Simulation summary

According to r2SCAN+rVV10 with HSE06 band edges, Nb(100) (Im-3m) on top of InGaN₂(010) (Pmc2₁) [wurtzite (10-10)] (remark: this method failed a lab check: a barrier's change between two metals on one substrate) has a φ_Bn of -0.438 eV and a φ_Bp of 2.03 eV. At the r2SCAN+rVV10 with HSE06 band edges level, Cu(111) (Fm-3m) on top of BiI₃(0001) (R-3) (remark: this method failed a lab check: a barrier's change between two metals on one substrate) shows a φ_Bn of -0.406 eV and a φ_Bp of 2.41 eV.